{"formula": "TaAg₂Pt₂", "sg": "No. 8", "xc": "r2SCAN meta-GGA", "average distance d_avg from Ag to the 12 nearest atoms [angstrom]": 2.853, "average distance d_avg from Pt to the 12 nearest atoms [angstrom]": 2.840}
{"formula": "IrNi₆Cu₂Ag₃", "sg": "No. 71", "xc": "GGA-PBEsol", "average distance d_avg from Ag to the 12 nearest atoms [angstrom]": 2.601}
{"formula": "PdCu₅Ag₃", "sg": "No. 44", "xc": "r2SCAN meta-GGA", "average distance d_avg from Ag to the 12 nearest atoms [angstrom]": 2.716}
{"formula": "Ni₄Cu₂Ag", "sg": "No. 38", "xc": "r2SCAN meta-GGA", "average distance d_avg from Ag to the 12 nearest atoms [angstrom]": 2.610}
{"formula": "Ir₂Ag₃PtNi₂Al₈", "sg": "No. 38", "xc": "r2SCAN meta-GGA", "average distance d_avg from Ag to the 12 nearest atoms [angstrom]": 2.779}
{"formula": "Ni₃AlAg₂Cu₉", "sg": "No. 8", "xc": "r2SCAN meta-GGA", "average distance d_avg from Ag to the 12 nearest atoms [angstrom]": 2.647, "average distance d_avg from Al to the 12 nearest atoms [angstrom]": 2.645}
{"formula": "Rh₄CuAg₄", "sg": "No. 44", "xc": "r2SCAN meta-GGA", "average distance d_avg from Ag to the 12 nearest atoms [angstrom]": 2.783}
{"formula": "Pd₂Au₅AgHg", "sg": "No. 8", "xc": "r2SCAN meta-GGA", "average distance d_avg from Ag to the 12 nearest atoms [angstrom]": 2.903, "average distance d_avg from Hg to the 12 nearest atoms [angstrom]": 2.926}